* Sr$_{3}$BeN$_{2}$O (P4/mmm, No. 123): MACE-MPA-0 (machine-learned potential) C44 24.96 GPa, ν$_{H}$ 0.285, speed of sound (longitudinal, polycrystalline) 5.468 km/s, v$_{t}$ (polycrystal) 2.997 km/s, elastic Debye temperature θ$_{D}$ 384.6 K